DFT results

Ir<sub>8</sub>Pt (space group No. 139), (100)-oriented surface, film 12.2 angstroms in thickness / DFT (r2SCAN) / DOS within ~0.2 eV of E<sub>F</sub> 1.215 states/eV per atom
Zr<sub>5</sub>Sn<sub>4</sub> (space group No. 193), Nb-for-Zr substitution (7-fold site), site fraction 1/20 / DFT (r2SCAN) / DOS within ~0.4 eV of E<sub>F</sub> 0.524 states/eV per atom
Ti<sub>2</sub>RuAl<sub>3</sub> (space group No. 194), (10-10)-oriented surface, film 4.4 angstroms in thickness / HISS+SOC / DOS within ~0.2 eV of E<sub>F</sub> 0.549 states/eV per atom
Ga6In2As7Sb (space group Cm) / PET-OMAD-S (machine-learned potential) / E<sub>f</sub> -0.24 eV per atom